DFT results

Formula & Symmetry & Case & Theory & Remark & Result \\
\hline
KNaZn3O4 & Cm & - & r2SCAN & - & CBM effective mass 0.29 m0 \\
yttrium scandium oxide (YSc3O8) & Cm, No. 8 & - & HSE06 & doubtful: two programs disagree under PBEsol & calculated Eg 5.29 eV \\
beryllium lithium vanadium oxide (BeLiVO4) & I-4, No. 82 & biaxially strained by +2.25% in the (100) plane, cell otherwise fixed & PBEsol & without LO-TO splitting & highest-frequency Γ mode without LO–TO splitting 869 cm^-1 \\
lead fluoride (PbF3) & Fm-3m, No. 225 & lattice parameters set to SnF3 values & r2SCAN & - & lowest optical phonon frequency at Γ (imaginary shown as negative) -100.2 cm^-1; ε∞ (isotropic average) 3.162; orientationally averaged refractive index in the long-wavelength limit 1.778; optical anisotropy Δn (ne − no) 0.000 \\
RbAgSb2S4 & C2 & - & PBEsol & - & average volume per atom 29.4 Å³ per atom \\
NaLiSeO4 & I-4, No. 82 & - & MS-B86bl & - & CBM effective mass 0.75 m0 \\
CdPSeS2 & C2/m, No. 12 & - & PET-OMat-S+D3(BJ) (machine-learned potential) & - & ΔEf -0.44 eV atom⁻¹ \\
scandium indium yttrium nitride (Sc2In3YN6) & C2/m, No. 12 & - & r2SCAN & - & average volume per atom 12.5 Å³ per atom \\
tin vanadium sulfide (SnVS4) & P2/m, No. 10 & - & r²SCAN+D3(BJ) & - & lowest optical phonon frequency at Γ (imaginary shown as negative) -216.2 cm^-1 \\
HfMoS3Te & P3m1 & at 1 GPa & LDA (VWN) & - & electronic density of states near the Fermi level (within about 0.2 eV) 0.630 states/eV per atom \\
CaYIr4 & F-43m & - & rVV10 & - & ΔEf -0.69 eV atom⁻¹ \\
Hg2Mg4S3Se3 & P3m1 & - & r2SCAN & - & CBM effective mass 0.17 m0 \\
tantalum tungsten silicide (TaW3Si8) & Pmmm, No. 47 & - & PBEsol & - & electronic density of states near the Fermi level (within about 0.4 eV) 0.212 states/eV per atom; arithmetic mean of the Voigt and Reuss shear moduli 177.8 GPa; Hill-averaged Young's modulus 421.0 GPa; ν (Hill average) 0.184; vL (polycrystal) 6.864 km s⁻¹; transverse elastic wave velocity in the polycrystal 4.273 km s⁻¹ \\
yttrium indium gallium nitride (YIn2GaN4) & Pm, No. 6 & - & SevenNet-0 (machine-learned potential) & - & lowest optical phonon frequency at Γ (imaginary shown as negative) 78.77 cm^-1 \\
Ba2Nb2O7 & C2/m & at 4 GPa & r2SCAN & - & lowest optical phonon frequency at Γ (imaginary shown as negative) -49.25 cm^-1 \\
Hf-V-Mo compound Hf2VMo2 & R-3m, No. 166 & uniaxial strain ∥ [11-20]: +2.4% & PET-OMAD-S (machine-learned potential) & - & average volume per atom 16.9 Å³ per atom \\